Computed values

Task: estimate the r²SCAN result for D023-Al$_3$V.
Answer: CIE 1976 lightness 78, color coordinate a* -1, CIELAB b* 1 and C*$_{ab}$ 2

Q: What does r²SCAN give for AgCuCa$_3$ (space group P2$_1$/m, No. 11)?
A: The CIE 1976 lightness is 88, the color coordinate a* is -1, the CIELAB b* is 10 and the C*$_{ab}$ is 10.

Q: What does r²SCAN give for SnIn$_3$Pd (space group C2/m, No. 12)?
A: The CIE 1976 lightness is 90, the color coordinate a* is -1, the CIELAB b* is 1 and the C*$_{ab}$ is 1.

Task: estimate the r²SCAN result for PtRhW$_2$ (space group P4/mmm, No. 123).
Answer: CIE 1976 lightness 82, color coordinate a* 0.00, CIELAB b* 1 and C*$_{ab}$ 1

Q: What does r²SCAN give for AuPt$_9$Hf$_2$ (space group P4/mmm, No. 123)?
A: The CIE 1976 lightness is 84, the color coordinate a* is -5, the CIELAB b* is 4 and the C*$_{ab}$ is 7.

Task: estimate the r²SCAN result for ZnAg$_5$Y$_6$ (space group Cmmm, No. 65).
Answer: CIE 1976 lightness 72, color coordinate a* 2, CIELAB b* 10 and C*$_{ab}$ 11

Q: What does r²SCAN give for HfGa3 (space group Pm-3m)?
A: The CIE 1976 lightness is 80, the color coordinate a* is 6, the CIELAB b* is -3 and the C*$_{ab}$ is 6.

Task: estimate the r²SCAN result for LaRu2Ga5 (space group Immm).
Answer: CIE 1976 lightness 77, color coordinate a* 1, CIELAB b* 9 and C*$_{ab}$ 9

Task: estimate the r²SCAN result for ZnCuCoLa$_2$ (space group P2$_1$/m, No. 11).
Answer: CIE 1976 lightness 83, color coordinate a* -2, CIELAB b* 4 and C*$_{ab}$ 5

Task: estimate the r²SCAN result for AgPd$_6$Fe (space group P4/mmm, No. 123).
Answer: CIE 1976 lightness 86, color coordinate a* -1, CIELAB b* 3 and C*$_{ab}$ 3

Task: estimate the r²SCAN result for Sc$_4$Sb$_2$N (space group I4/mmm, No. 139).
Answer: CIE 1976 lightness 62, color coordinate a* -1, CIELAB b* -4 and C*$_{ab}$ 4

Task: estimate the r²SCAN result for In$_3$Au$_2$Y$_2$ (space group C2/m, No. 12).
Answer: CIE 1976 lightness 81, color coordinate a* 0.00, CIELAB b* 5 and C*$_{ab}$ 5